Simulation summary

formula  symmetry  theory  Hill-averaged shear modulus GH [GPa]  Young's modulus E in the Hill approximation [GPa]  highest Gamma-point phonon wavenumber of the calculated cell [cm⁻¹]  isotropic Poisson ratio (VRH)
AgGaP2Se6  C2  PET-OMat-S+D3(BJ) (machine-learned potential)  9.57  25.42  454.8  0.328